two-atom system of uncharged Ti and Tc in free space, b = 0 trajectory on the lowest electronic state found, as a function of relative translational energy by scalar-relativistic LDA (remark: not checked against measurements) -> distance of closest approach r$_{0}$ at E = 1 eV 1.415 angstrom, distance of closest approach r$_{0}$ at E = 3 eV 1.385 angstrom, distance of closest approach r$_{0}$ at E = 10 eV 1.310 angstrom, distance of closest approach r$_{0}$ at E = 30 eV 1.182 angstrom, distance of closest approach r$_{0}$ at E = 100 eV 0.987 angstrom, distance of closest approach r$_{0}$ at E = 300 eV 0.794 angstrom
two-atom system of uncharged In and Sn in free space, b = 0 trajectory on the lowest electronic state found, as a function of relative translational energy by scalar-relativistic PBE0 (remark: not checked against measurements) -> distance of closest approach r$_{0}$ at E = 1 eV 2.123 angstrom, distance of closest approach r$_{0}$ at E = 3 eV 1.993 angstrom, distance of closest approach r$_{0}$ at E = 10 eV 1.763 angstrom, distance of closest approach r$_{0}$ at E = 30 eV 1.513 angstrom, distance of closest approach r$_{0}$ at E = 100 eV 1.235 angstrom, distance of closest approach r$_{0}$ at E = 300 eV 0.987 angstrom
two-atom system of uncharged Pb and Bi in free space, b = 0 trajectory on the lowest electronic state found, as a function of relative translational energy by scalar-relativistic r2SCAN (remark: not checked against measurements; lacks spin-orbit coupling, which matters here) -> distance of closest approach r$_{0}$ at E = 1 eV 2.167 angstrom, distance of closest approach r$_{0}$ at E = 3 eV 2.064 angstrom, distance of closest approach r$_{0}$ at E = 10 eV 1.868 angstrom, distance of closest approach r$_{0}$ at E = 30 eV 1.631 angstrom, distance of closest approach r$_{0}$ at E = 100 eV 1.347 angstrom
two-atom system of uncharged B and Ir in free space, b = 0 trajectory on the lowest electronic state found, as a function of relative translational energy by scalar-relativistic LDA (remark: not checked against measurements) -> distance of closest approach r$_{0}$ at E = 1000 eV 0.420 angstrom, distance of closest approach r$_{0}$ at E = 3000 eV 0.2753 angstrom
an isolated pair of neutral K and Tc atoms, lowest electronic state found, head-on collision, by centre-of-mass energy by scalar-relativistic ωB97M-V (remark: not checked against measurements) -> distance of closest approach r$_{0}$ at E = 1000 eV 0.567 angstrom, distance of closest approach r$_{0}$ at E = 3000 eV 0.3883 angstrom
two-atom system of uncharged He and Re in free space, b = 0 trajectory on the lowest electronic state found, as a function of relative translational energy by scalar-relativistic CCSD(T) (remark: not checked against measurements) -> distance of closest approach r$_{0}$ at E = 300 eV 0.4732 angstrom, distance of closest approach r$_{0}$ at E = 1000 eV 0.2988 angstrom, distance of closest approach r$_{0}$ at E = 3000 eV 0.1835 angstrom
an isolated pair of neutral Ti and La atoms, lowest electronic state found, head-on collision, by centre-of-mass energy by scalar-relativistic Hartree-Fock (remark: not checked against measurements) -> distance of closest approach r$_{0}$ at E = 3000 eV 0.4347 angstrom
an isolated pair of neutral Sc and Tl atoms, lowest electronic state found, head-on collision, by centre-of-mass energy by scalar-relativistic CCSD(T) (remark: not checked against measurements; lacks spin-orbit coupling, which matters here; less sure, as one determinant describes the pair poorly) -> distance of closest approach r$_{0}$ at E = 3 eV 2.063 angstrom
an isolated pair of neutral He and Ag atoms, lowest electronic state found, head-on collision, by centre-of-mass energy by scalar-relativistic ωB97M-V (remark: not checked against measurements) -> distance of closest approach r$_{0}$ at E = 1 eV 1.734 angstrom, distance of closest approach r$_{0}$ at E = 3 eV 1.418 angstrom, distance of closest approach r$_{0}$ at E = 10 eV 1.130 angstrom, distance of closest approach r$_{0}$ at E = 30 eV 0.885 angstrom, distance of closest approach r$_{0}$ at E = 100 eV 0.632 angstrom, distance of closest approach r$_{0}$ at E = 300 eV 0.4439 angstrom
two-atom system of uncharged H and Cl in free space, b = 0 trajectory on the lowest electronic state found, as a function of relative translational energy by scalar-relativistic Hartree-Fock (remark: not checked against measurements) -> distance of closest approach r$_{0}$ at E = 1000 eV 0.1216 angstrom, distance of closest approach r$_{0}$ at E = 3000 eV 0.0567 angstrom
two-atom system of uncharged Na and Cu in free space, b = 0 trajectory on the lowest electronic state found, as a function of relative translational energy by scalar-relativistic r2SCAN (remark: not checked against measurements) -> distance of closest approach r$_{0}$ at E = 1 eV 1.709 angstrom, distance of closest approach r$_{0}$ at E = 3 eV 1.562 angstrom, distance of closest approach r$_{0}$ at E = 10 eV 1.326 angstrom, distance of closest approach r$_{0}$ at E = 30 eV 1.098 angstrom, distance of closest approach r$_{0}$ at E = 100 eV 0.859 angstrom, distance of closest approach r$_{0}$ at E = 300 eV 0.634 angstrom
two-atom system of uncharged As and Au in free space, b = 0 trajectory on the lowest electronic state found, as a function of relative translational energy by scalar-relativistic ωB97M-V (remark: not checked against measurements) -> distance of closest approach r$_{0}$ at E = 1 eV 1.859 angstrom, distance of closest approach r$_{0}$ at E = 3 eV 1.774 angstrom, distance of closest approach r$_{0}$ at E = 10 eV 1.612 angstrom, distance of closest approach r$_{0}$ at E = 30 eV 1.409 angstrom, distance of closest approach r$_{0}$ at E = 100 eV 1.159 angstrom, distance of closest approach r$_{0}$ at E = 300 eV 0.927 angstrom